Simulation summary

MACE-MPA-0 (machine-learned potential) run on Fe2CoNi (Pmmm) finished: minimum optical phonon frequency ω_min at the Γ point (imaginary modes negative) = 109.6 cm^-1
PBE run on monoclinic La₄S₅O (Cm) finished: minimum optical phonon frequency ω_min at the Γ point (imaginary modes negative) = 60.64 cm^-1, direction-averaged optical dielectric constant = 6.243, long-wavelength refractive index n∞ averaged over polarisation directions = 2.499
PBE run on tetragonal Y₂ScInN₄ (I4̄m2) finished: minimum optical phonon frequency ω_min at the Γ point (imaginary modes negative) = -60.43 cm^-1
PBEsol run on orthorhombic MoSiO₄ (Cmmm) finished: minimum optical phonon frequency ω_min at the Γ point (imaginary modes negative) = 133.7 cm^-1
PET-OMat-S+D3(BJ) (machine-learned potential) run on monoclinic Bi₂Sb₄Se₃Te₆ (C2/m) finished: minimum optical phonon frequency ω_min at the Γ point (imaginary modes negative) = 34.12 cm^-1
PET-OMAD-S (machine-learned potential) run on trigonal TiMoC (P3m1) finished: minimum optical phonon frequency ω_min at the Γ point (imaginary modes negative) = 185.8 cm^-1
PBE run on tetragonal Ga₂AlAs₂Sb (I4̄m2) finished: minimum optical phonon frequency ω_min at the Γ point (imaginary modes negative) = 57.96 cm^-1
PET-OMAD-S (machine-learned potential) run on monoclinic GaAl₂As₂Sb (Cm) finished: minimum optical phonon frequency ω_min at the Γ point (imaginary modes negative) = 69.78 cm^-1
PET-OMat-S (machine-learned potential) run on orthorhombic Ni₂CuSn (Ama2) finished: minimum optical phonon frequency ω_min at the Γ point (imaginary modes negative) = 79.94 cm^-1
MACE-MPA-0+D3(BJ) (machine-learned potential) run on trigonal InGaAlAs₃ (P3m1) finished: minimum optical phonon frequency ω_min at the Γ point (imaginary modes negative) = 44.53 cm^-1
PBE run on orthorhombic YScInN₃ (Imm2) finished: minimum optical phonon frequency ω_min at the Γ point (imaginary modes negative) = 112.9 cm^-1
PET-OMAD-S+D3(BJ) (machine-learned potential) run on monoclinic In₃Se₂S (Cm) finished: minimum optical phonon frequency ω_min at the Γ point (imaginary modes negative) = 41.87 cm^-1
PET-OMAD-S (machine-learned potential) run on trigonal Ga₂AlPSb₂ (P3m1) finished: minimum optical phonon frequency ω_min at the Γ point (imaginary modes negative) = 40.66 cm^-1
PBE run on monoclinic MgCu₂TiO₄ (C2/m) finished: minimum optical phonon frequency ω_min at the Γ point (imaginary modes negative) = 67.76 cm^-1
LDA run on trigonal Cs₂AgGaCl₆ (P3̄m1) finished: minimum optical phonon frequency ω_min at the Γ point (imaginary modes negative) = 38.68 cm^-1
MACE-MPA-0 (machine-learned potential) run on tetragonal Ga₃SbS₄ (I4/mmm) finished: minimum optical phonon frequency ω_min at the Γ point (imaginary modes negative) = -77.42 cm^-1